Simulation summary

Q: What does DFT-r2SCAN give for CsNa2LaCl6 (R3, no. 146)?
A: The volume is 30.8 Å³/atom.

Q: What does PET-OMAD-S (machine-learned potential) give for Ca3MgO (Pm-3m, no. 221)?
A: The volume is 23.6 Å³/atom.